{"formula": "Ba2BiTaO6", "sg": "C2/m", "xc": "MPB, on r2SCAN with the gap of HSE06", "minimum center-to-center spacing of two waveguides at a wavelength of 450 nm [nm]": 611}
{"formula": "tetragonal CsNa2BN2", "sg": "I4/mmm", "case": "gap: own, wavelength: 450, height: 90", "xc": "MPB, on r2SCAN", "minimum center-to-center spacing of two waveguides at a wavelength of 450 nm [nm]": 737}